Calculated properties

formula & symmetry & case & theory & result \\
\hline
tetragonal LaCuIrGe$_2$ & I$\bar{4}$m2 & substitutional Pd impurity at the Ir site, substitution level 1/5 & M11-L & near-Fermi-level density of states (DOS, window half-width ≈ 0.4 eV) 0.618 states/eV per atom \\
tetragonal Mg$_2$Ni$_4$C & I4$_1$/amd & (001) slab, slab thickness = 11.2 Å & BEEF-vdW & calculated band gap 0.0 eV \\
orthorhombic V$_7$Ru$_5$ & Cmmm & (010) slab, slab thickness = 18.9 Å & DFT-r2SCAN & surface formation energy 2.6 J m⁻² \\
orthorhombic ZrNiSi & Imm2 & - & PET-OMat-S (machine-learned potential) & E$_f$ -0.9 eV/atom \\
monoclinic Ba$_2$Sr$_8$Mg & C2/m & - & r2SCAN+D4 & near-Fermi-level density of states (DOS, window half-width ≈ 0.4 eV) 1.360 states/eV per atom \\
scheelite-type LuVO4 & I41/a & - & DFT-HSE06 & conduction-band effective mass 2.04 m₀ \\
rhombohedral LaSb$_5$O$_{12}$ & R$\bar{3}$m & substitutional Pb impurity at the Sb site (6-fold site), substitution level 1/10 & PET-OMat-S+D3(BJ) (machine-learned potential) & energy of substitution 3.5 eV \\
orthorhombic Hf$_2$TaZr$_3$GaBi$_2$ & Amm2 & - & AM05 & cell volume per atom 21 Å3/atom \\